Formula  Functional  Oxygen coverage [ML]
O adsorbed on monolayer Rh on Ir(111) after exposure to 30 L of O2 at 200 K  kinetic Monte Carlo on PET-MAD (a learned potential)  0.88